Within MACE-MPA-0 (machine-learned potential), W2MoN3 (space group Amm2, #38) is found to have a ΔHf of -0.3 eV atom⁻¹.